Calculated properties

crystal, symmetry, case, functional, remark, result
carbon, Fd-3m, "nearest-neighbor Si(C)–C(i) pair, net charge +1, electron spin 1/2, roughly Cs local symmetry", DD-PBE0 on HSE06 geometries, -, total spin population on the C atoms 0.97 electrons; total spin population on the Si atoms 0.03 electrons
the reaction CH3NC(CH3)NCH2* → CH3NC(CH3)NCH* + H* on Co/Si-terminated CoSi2(110), -, -, harmonic transition-state theory on rev-vdW-DF2, this method missed its lab check on barriers, "log10 of the forward rate coefficient in s⁻¹ at 200 °C 5.1; log10 of the forward rate coefficient in s⁻¹ at 300 °C 6.5; log10 of the forward rate coefficient in s⁻¹ at 400 °C 7.5; common logarithm of the rate constant of the back reaction in s⁻¹ per site, at 300 °C and unit coverages 10.3; log10 of the reactive sticking coefficient at 300 °C 0.0"
a-In-Ga-O (cation ratio In:Ga = 1:2), -, "Ga atom (neighbours O at 1.88, 1.89, 1.93 and 2.16 Å; H at 1.61 Å; nearest metal In at 2.99 Å; 1.61 Å from the defect) at an O vacancy holding two H (charge 0; as two H on metals; the missing O was bonded to 3 Ga; nearest metals Ga at 1.9 Å, Ga at 2.3 Å, Ga at 2.7 Å, Ga at 3.0 Å and Ga at 3.3 Å)", DFT-r2SCAN, such values missed their lab check; a learned potential made the glass; includes a lasting rearrangement of the glass, C_Q(⁷¹Ga) -18.5 MHz; asymmetry parameter η of the electric field gradient tensor 0.55
a-Ga-Zn-O (cation ratio Ga:Zn = 1:1), -, "O atom (bonded to 2 Ga and 1 Zn at 1.85 to 1.98 Å), pristine structure from quench run 8", HSE06 on r2SCAN geometries, such values missed their lab check; a learned potential made the glass, ¹⁷O QCC (C_Q) 4.02 MHz
"Al- and Mo-codoped o-Hf0.5Zr0.5O2 (Pca2₁), Al at 12.5% and Mo at 6.25% of the cation sublattice", -, "zero external stress, one Hf13Zr13Al4Mo2O64 SQS supercell, one domain, index 1 for the long axis and 3 for the polar axis, pointing along P relative to fluorite", DFT-PBEsol, not checked against measurements, stiffness matrix element C11 242 GPa; stiffness matrix element C22 328 GPa; stiffness matrix element C33 345 GPa; stiffness matrix element C23 108 GPa; stiffness matrix element C13 67 GPa; stiffness matrix element C12 93 GPa
"Al2O3(1-102) (α phase, clean surface)", -, "ordered monolayer of the sulfonic acid C6H6O3S (R-SO3H → RSO3* + H*, R = phenyl, H* on a surface anion)", BEEF-vdW on rev-vdW-DF2 geometries, "not checked against measurements; a small difference, which magnifies errors", ΔE_rxn per additional molecule for a coverage change from 2.74 to 4.11 nm⁻² (exothermic if negative) -2.9 eV
a-In2O3, -, "O atom (bonded to 3 In; 3.19 Å from the defect) at an O vacancy with one H 2.8 Å away (charge -1; as H on metal; the missing O was bonded to 4 In; the metals nearest to the vacant site are In at 1.8 Å, In at 2.1 Å, In at 2.1 Å, In at 2.6 Å and In at 3.7 Å)", HSE06 on r2SCAN geometries, "such values missed their lab check; a learned potential made the glass; it may ionize in a larger cell; metals trap two of the electrons, and in HSE06 such forms are almost never as stable as charge +1", ¹⁷O QCC (C_Q) 5.75 MHz
homogeneous gas-phase silylation step Pt(CH3)2(CO)2 + Si2H6 → Pt(SiH3)(CH3)(CO)2 + SiH3CH3, -, -, ωB97X-D3(BJ), -, internuclear separation of the reacting Pt–C bond in the first reactant 2.09 Å; Mayer bond order of the reacting Pt-C bond in the first reactant 0.88; Pt Hirshfeld charge (first reactant) 0.27 e; silicon-silicon internuclear separation in the reacting bond of the second reactant 2.33 Å; Mayer bond order of the reactive silicon–silicon bond in reactant 2 0.95; q_Hirshfeld(Si) at the reaction site in reactant 2 0.2 e
otherwise clean Si(001)-2×1 with rebonded SB steps, -, "reaction Br* + H* → HBr(g) (recombinative desorption) at the two atoms of the upper terrace's last dimer (Si-Br and Si-H), 4.73 nm² cell", RPBE//r2SCAN+rVV10, "r2SCAN+rVV10 missed its lab check on barriers; a lower path may exist; no saddle was found; other bonds change too; the steps were kept buckled, though a level form with spins is lower in some methods", "forward reaction barrier, Ea,fwd 2.34 eV"
4H-silicon carbide, -, "point defect Rh(i), 4H polytype, charge +1, spin 1, about C3v symmetry, nucleus: C with 4 Si at 1.87 to 1.99 Å and 1 Rh at 2.32 Å, 2.32 Å from the atom with the most spin, mean of 3 alike", DFT-HSE06, the ground state is unsure, isotropic ¹³C hyperfine coupling constant 28.4 MHz; anisotropic ¹³C HFC A_aniso (A∥ = A_iso + 2A_aniso) 4.70 MHz; spin-up minus spin-down electron count in the atom's Voronoi cell 0.089 electrons; s-projected spin magnetization within the atom's PAW sphere 0.009 electrons; p-orbital spin population in the atom's PAW sphere 0.041 electrons
"ZrO2 in the polar orthorhombic Pca2_1 structure with La replacing 3.12% and Sc replacing 3.12% of the cations, charge-balanced by vacancies on 1.56% of the O sites", -, "zero external stress, one Zr30LaScO63 SQS supercell, one domain, index 1 for the long axis and 3 for the polar axis, pointing along P relative to fluorite", DFT-PBEsol, not checked against measurements, piezoelectric coefficient e33 -1.54 C/m2; piezoelectric coefficient e31 -1.39 C/m2; piezoelectric coefficient e32 -1.89 C/m2; piezoelectric coefficient e15 -0.24 C/m2; piezoelectric coefficient e24 0.70 C/m2
amorphous indium gallium zinc oxide with an atomic ratio of In:Ga:Zn = 2:1:2, -, "Zn atom (neighbours O at 1.90, 1.96, 2.03 and 2.08 Å; nearest metal Zn at 2.68 Å; 3.79 Å from the defect) at interstitial H (charge +1; as a hydroxyl; nearest metals Zn at 2.4 Å, Zn at 2.5 Å, Zn at 2.5 Å, In at 2.6 Å and In at 3.0 Å)", r2SCAN ΔSCF, "not checked against measurements; a learned potential made the glass; includes a lasting rearrangement of the glass; without the cell's charged background, about 0.2 eV higher per unit of positive charge", Zn 2p binding energy relative to the average for zinc in the defect-free film -0.12 eV
the aqueous cleavage of the Ge-O bond of GeH2(GeH3)-OH (a cluster model of germanium) by HF with H3O⁺, -, "3 further explicit waters, etchant at 1 mol/L, its parts already together, associative path", ωB97M-V/SMD//B3LYP-D4, this method missed its lab check, E_elec(RC) rel. to isolated reactants -43.1 kJ/mol
Si-H bond cleavage in SiH(SiH3)F-H (Si cluster model) by aqueous HF, -, "with 3 extra explicit water molecules and 1 M etchant, via an associative route", ωB97M-V/C-PCM//B3LYP-D4, this method missed its lab check; the change with temperature is unreliable, log10 of the Eyring rate constant per bond (s⁻¹) at 80 °C and 1 M etchant 1.9
rutile titanium dioxide, P42/mnm, "point defect Hg(Ti), charge -1, spin 1/2, about Ci symmetry, nucleus: O with 2 Ti at 1.93 to 1.94 Å and 1 Hg at 2.13 Å, 2.13 Å from the atom with the most spin, mean of 2 alike", DFT-HSE06, this charge is never the stable one, ¹⁷O Fermi contact term -43.6 MHz; ¹⁷O dipolar hyperfine coupling T (A∥ = a_iso + 2T) -36.6 MHz; ¹⁷O nuclear quadrupole coupling e²Qq/h -6.65 MHz; ηQ 0.58; spin-up minus spin-down electron count in the atom's Voronoi cell 0.223 electrons; s-projected spin magnetization within the atom's PAW sphere 0.007 electrons
zirconium nitride, Fm-3m, "interstitial bromine diffusion, lowest-energy state has Br occupying a N site with that N displaced, Br2 partial pressure 1 bar, assuming dilute solution and no compound", r2SCAN+rVV10 + harmonic transition-state theory on rescaled r2SCAN geometries and vibrations, "not checked against measurements; the small cell strains the interstitial, raising its energy; the small cell strains the saddle, raising its energy", log₁₀[Φ/(atoms m⁻¹ s⁻¹)] at 100 °C -140.5; log₁₀[Φ/(atoms m⁻¹ s⁻¹)] at 400 °C -70.2; log₁₀[Φ/(atoms m⁻¹ s⁻¹)] at 800 °C -37.6